We ran HSE06+D3 on CH3N3O2Se [P-1] (+1.6% biaxial strain in the (010) plane, other dimensions held) and found that its calculated band-gap energy is 5.14 eV.
When Ag6SnSO8 [I41/amd] ((110)-plane biaxial strain: +1%) is calculated with MACE-MPA-0 (machine-learned potential), the elastic strain energy is 0.720 meV/atom and the mean in-plane stress (negative in compression) is 0.741 GPa.
We ran DFT-PBEsol on Sn5C2Ge3 [R3m] and found that its electronic density of states near the Fermi level (within about 0.2 eV) is 0.194 states/eV per atom.
When geikielite (magnesium metatitanate) (uniaxially strained by -4.5% along [0001], zero transverse strain) is calculated with DFT-r2SCAN, the elastic strain energy is 20.23 meV/atom and the longitudinal stress in uniaxial tension (+) or compression (−) is -13.88 GPa.
When the Y-Co-Ru compound Y2CoRu2 [Immm] is calculated with r²SCAN+rVV10, the E_f is -0.23 eV atom⁻¹.
When HfSn2SSe5 [P3m1] is calculated with PET-OMat-S+D3(BJ) (machine-learned potential), the compression modulus is 34 GPa.
When Ca2LuSbO6 [C2/m] is calculated with DFT-r2SCAN, the volume is 13.0 Å³ per atom.
When Pb3SnTe4 (lead tin telluride) [Cmmm] is calculated with DFT-PBEsol, the Debye characteristic temperature from elastic data is 195.1 K.